Simulation summary

At the BLYP level, a Nᵢ⁰ center in fcc Ti (27-atom cell, chemical potentials of the pure elements) (remark: doubtful: it includes the strain energy of another functional's geometry) shows an E_f of -4.03 eV.
According to SevenNet-0 (machine-learned potential), a Geᵢ⁰ center in GeBiSb₃Te₇ in P3m1 (36-atom cell, chemical potentials of the pure elements) (remark: doubtful: it includes the strain energy of another functional's geometry) has an E_f of 0.47 eV.
At the optB88-vdW level, a neutral N vacancy (next to 1 Al and 3 In) in InAlN2 in P3m1 (36-atom cell, from the pure elements) (remark: doubtful: it includes the strain energy of another functional's geometry) shows an E_f of 2.01 eV.
At the PBE+D4 level, a V_As⁰ center (site 2 of 6) in InGaAlAs₃ in Pm (24-atom cell, chemical potentials of the pure elements) (remark: doubtful: it includes the strain energy of another functional's geometry) shows an E_f of 2.90 eV.
At the optB88-vdW level, a Pd_Si⁰ center (next to 6 Co, 1 Pd and 6 Si) in Co₃PdSi₄ in R3 (32-atom cell, chemical potentials of the pure elements) (remark: doubtful: it includes the strain energy of another functional's geometry) shows an E_f of 0.53 eV.
At the rVV10 level, a V_Te⁰ center (site 4 of 4) in WMo₃Te₈ in P6̄m2 (36-atom cell, chemical potentials of the pure elements) shows an E_f of 1.91 eV.
According to DFT (PBE), a V_Sc⁰ center in ScAlO₃ in R3c (40-atom cell, chemical potentials of the pure elements) has an E_f of 12.47 eV.
At the DFT-LDA level, a V_O⁰ center in rutile-type SiO₂ (Si-rich limit, 24-atom supercell) (remark: doubtful: it includes the strain energy of another functional's geometry) shows an E_f of 2.46 eV.